Computed values

When TiTaCSi in R3m is calculated with SevenNet-l3i5 (machine-learned potential), the elastic constant C44 is 78.53 GPa, the Poisson's ratio (Hill average) is 0.315, the longitudinal speed of sound in a polycrystal is 5.516 km/s, the transverse speed of sound in a polycrystal is 2.867 km/s and the elastic Debye temperature is 402.6 K.

We ran PET-MAD-S 1.6 (machine-learned potential) on Mg5STe4 in I4/mmm and found that its elastic constant C44 is 32.70 GPa, its Poisson's ratio (Hill average) is 0.224, its longitudinal speed of sound in a polycrystal is 4.383 km/s, its transverse speed of sound in a polycrystal is 2.615 km/s and its elastic Debye temperature is 295.4 K.

We ran DFT-PBE on GaAlAsSb in R3m and found that its elastic constant C44 is 28.82 GPa, its Poisson's ratio (Hill average) is 0.250, its Vickers hardness (empirical estimate) is 4.733 GPa, its longitudinal speed of sound in a polycrystal is 4.567 km/s, its transverse speed of sound in a polycrystal is 2.638 km/s and its elastic Debye temperature is 290.5 K.

We ran DFT-r2SCAN on tin(II) oxide (SnO) in Fm-3m and found that its elastic constant C44 is 33.38 GPa, its Poisson's ratio (Hill average) is 0.391, its longitudinal speed of sound in a polycrystal is 4.501 km/s, its transverse speed of sound in a polycrystal is 1.904 km/s and its elastic Debye temperature is 253.4 K. Measurements on SnO (P4/nmm) find a Debye temperature of 204 K (crystalline, from Sn-119 recoil-free fraction, Mossbauer f-factor).

We ran DFT-PBE on lithium zinc arsenide (LiZnAs) in F-43m (at the lattice parameters of LiZnP) and found that its elastic constant C44 is 58.12 GPa, its Poisson's ratio (Hill average) is 0.260, its longitudinal speed of sound in a polycrystal is 5.449 km/s, its transverse speed of sound in a polycrystal is 3.102 km/s and its elastic Debye temperature is 408.8 K.

We ran PET-OMat-S (machine-learned potential) on CsPtGe3 in I4mm and found that its elastic constant C44 is 33.04 GPa.

We ran MACE-MPA-0+D3(BJ) (machine-learned potential) on Al5P2As2Sb in R3m and found that its elastic constant C44 is 31.25 GPa.

When YLu2F9 in P-3m1 is calculated with SevenNet-l3i5 (machine-learned potential), the elastic constant C44 is 25.11 GPa.